Compound  Space group  Case  Method  Remark  Result
tetragonal uranium silicide U₃Si  I4/mcm  -  HSE06  -  density of states within about 0.2 eV of the Fermi level 1.019 states/eV per atom
tetragonal Fe-Pd compound FePd₄(110) surface  I4/m  8.6 Å film  PBEsol  -  density of states within about 0.2 eV of the Fermi level 0.924 states/eV per atom; spin polarisation near the Fermi level -48.58 %; largest spin moment on one atom 3.279 μB
PtPd2Cu  Cmcm  (001) surface, 7.6 Å film  r²SCAN  doubtful  density of states within about 0.2 eV of the Fermi level 1.394 states/eV per atom
V-Mo compound V₃Mo  -  slab cut parallel to the (100) plane, about 9 Å thick ({100} on the underlying cubic axes), with Ta for the outermost V  PBEsol  -  density of states within about 0.2 eV of the Fermi level 1.219 states/eV per atom
tetragonal Fe-Co-Pt-Ni compound FeCoPt₄Ni₄(110) surface  P4mm  5.6 Å film  HSE06  -  density of states within about 0.2 eV of the Fermi level 0.268 states/eV per atom; spin polarisation near the Fermi level -34.72 %; largest spin moment on one atom 3.447 μB
Fe3Ir  R-3m  (0001) surface, 5.1 Å film  PBEsol  -  density of states within about 0.2 eV of the Fermi level 1.132 states/eV per atom; spin polarisation near the Fermi level 1.75 %; largest spin moment on one atom 2.760 μB
monoclinic Mn-Co compound Mn₃Co₂(001) surface  C2/c  5.8 Å film  LDA  doubtful  density of states within about 0.2 eV of the Fermi level 1.518 states/eV per atom; spin polarisation near the Fermi level -8.07 %; largest spin moment on one atom 3.212 μB
tetragonal Ir-Au-Sn compound IrAuSn₄(101) surface  P4/mmm  3.8 Å film  HISS  doubtful  density of states within about 0.2 eV of the Fermi level 0.599 states/eV per atom